A sheet of Janus SnSSe (P3m1) (1-layer slab) was studied in PBE+D3(BJ) (remark: doubtful), where its ionisation energy equals 6.30 eV.